crystal & space group & system & functional & cell volume per atom [A^3/atom] \\
\hline
NiCoO$_2$ & R$\bar{3}$m & (0001) in-plane biaxial strain of +2.4% & r2SCAN meta-GGA & 10 \\